DFT results

At the r2SCAN+rVV10 level, the reaction [C8H17O3P]H* + MoCl5 → [C8H17O3P]MoCl4* + HCl at a full inhibitor layer of octylphosphonic acid (bound by OctPO3H2 → PC8H18O3* + ½ H2; 5.0 per nm²) on clean TiN(100) surface (1.78 nm² cell) (remark: not checked against measurements; a higher saddle may lie on the way; the adsorbed precursor is ionized, so this holds only at about one per cell) shows an activation barrier relative to the adsorbed state of 0.89 eV.